Calculated properties

CrFeCoSn [F-43m] | PET-OMat-S (machine-learned potential) | frequency of the lowest Γ-point optical mode (negative values denote imaginary frequencies): 197.2 1/cm
BaMgN$_{2}$Rh$_{2}$ [P4/mmm] | HSE12s | elastic stiffness coefficient c$_{33}$: 651.9 GPa | elastic stiffness coefficient c$_{44}$: 8.80 GPa | VRH Poisson's ratio: 0.332
AlAsSeZn [R3m], (0001)-plane biaxial strain: -1% | PBEsol+D3 | volume per atom: 21.8 Å³ per atom
InGeSbS [P3m1] | DFT (LDA) | volume per atom: 26.1 Å³ per atom
SnGeSiO6 [P312], -3% biaxial strain in the (0001) plane | DFT-HSE06 (remark: without LO-TO splitting) | highest Γ-point phonon frequency: 837 1/cm
Ag$_{2}$GaSr [R-3m], uniaxial strain ∥ [1-100]: -0.8% | SevenNet-0 (machine-learned potential) | frequency of the lowest Γ-point optical mode (negative values denote imaginary frequencies): 55.74 1/cm
AlCa$_{3}$Ga$_{2}$La$_{3}$Si$_{3}$ [C2] | DFT-PBEsol | polycrystalline longitudinal sound velocity: 4.878 km s⁻¹ | S-wave velocity of the polycrystalline material: 2.835 km s⁻¹ | Debye temperature (elastic): 318.9 K
CrCuTe$_{4}$ [P2/m], (100)-plane biaxial strain: -3% | DFT-r2SCAN | length of lattice vector a: 5.755 Å | b: 3.850 Å | cell length c: 7.023 Å | crystallographic density D$_{x}$: 6.685 g/cm3 | mean NN distance: 2.627 Å | minimum first-shell coordination distance d$_{min}$ of Cu: 2.537 Å
C$_{6}$N$_{6}$O$_{3}$ [P6$_{3}$/m], pressure: 1 GPa | r²SCAN+D3(BJ) | volume strain ε$_{V}$: -6.379 %
MgCd3S2Se2 [R3m], +2% biaxial strain in the (0001) plane | DFT-r2SCAN (remark: without LO-TO splitting) | highest Γ-point phonon frequency: 293 1/cm
CaFS [C2/m] | WC (remark: doubtful) | directional harmonic mean hole mass ⟨1/m$_{h}$*⟩⁻¹: 1.084 mₑ
MoSbZn [I4mm] | DFT-r2SCAN | crystallographic density D$_{x}$: 9.184 g/cm3 | mean NN distance: 2.799 Å | length of lattice vector a: 3.416 Å | cell length c: 8.776 Å | Zn-site bond length averaged over the 10 nearest neighbours: 2.848 Å
Ti [P6/mmm] | DFT (LDA) | DOS near E$_{F}$ (about ±0.2 eV): 1.020 states/eV per atom | mean carrier speed at the Fermi energy: 2.409 10⁵ m/s
RuSn$_{2}$ [I4/mcm], (110)-plane biaxial strain: +2%, cell clamped out of plane | DFT-r2SCAN (remark: without LO-TO splitting) | highest Γ-point phonon frequency: 206 1/cm
CuLiNaPS$_{4}$ [I-4], (001)-plane biaxial strain: +1.6%, cell clamped out of plane | DFT-HSE06 | theoretical direct gap E$_{g}$,dir: 3.370 eV
CdHg3Se4 [R3m], at 0.5 GPa | DFT-PBEsol (remark: without LO-TO splitting) | highest Γ-point phonon frequency: 186 1/cm
NaClF2 [C2/m] | DFT-r2SCAN | ΔH$_{f}$: -1.74 eV per atom
BiInSb$_{2}$Se$_{6}$ [Imm2] | HISS (remark: doubtful: this method may have relaxed the cell to another structure than the given one) | DOS near E$_{F}$ (about ±0.2 eV): 0.265 states/eV per atom
Hf$_{2}$S$_{5}$SnTe [P1] | optB86b-vdW | theoretical band-gap energy: 0.29 eV
AlMoNi$_{2}$ [P4/mmm], [110]–[001] shear strain: +3% | DFT-r2SCAN | DOS near E$_{F}$ (about ±0.2 eV): 0.757 states/eV per atom | mean carrier speed at the Fermi energy: 3.843 10⁵ m/s | E$_{strain}$: 5.407 meV/atom | shear stress component: 4.707 GPa
NPSe [P3$_{2}$] | DFT-PBEsol | volume per atom: 18.4 Å³ per atom
BrCl$_{4}$Cs$_{2}$OTa [I4mm] | DFT-HSE06 | theoretical band-gap energy: 3.50 eV
ordered GaTe$_{0.5}$S$_{0.5}$ [R3m] | DFT-PBEsol | frequency of the lowest Γ-point optical mode (negative values denote imaginary frequencies): 80.25 1/cm
CuAu2Zn [I-4m2] | DFT-r2SCAN | DOS near E$_{F}$ (about ±0.2 eV): 0.281 states/eV per atom | mean carrier speed at the Fermi energy: 11.90 10⁵ m/s | directionally averaged bare plasma frequency: 8.305 eV | Drude plasma frequency for light polarized in the basal plane: 7.961 eV | intraband plasma frequency ω$_{p}$ (E ∥ c): 8.954 eV | ρ × λ (directional average): 8.581 10⁻¹⁶ Ω m²